1. InGaZnO4 (amorphous, low density, 4.75 g/cm³), O atom (bonded to 2 In, 1 Ga and 1 Zn; 2.57 Å from the defect) at an O vacancy holding one H (charge +1; as H on metal; the missing O was bonded to 1 In, 1 Ga and 2 Zn; nearest metals Zn at 1.7 Å, Zn at 1.9 Å, Ga at 2.2 Å, In at 2.5 Å and Zn at 3.1 Å): r²SCAN (remark: not checked against measurements; a learned potential made the glass; without the cell's charged background, about 0.2 eV higher per unit of positive charge; with the core hole its sign may differ) O 1s binding energy shift in the initial-state approximation, relative to the O mean in the pristine film -0.15 eV, O 1s binding energy shift without final-state effects, relative to the same atom in the absence of the defect 0.10 eV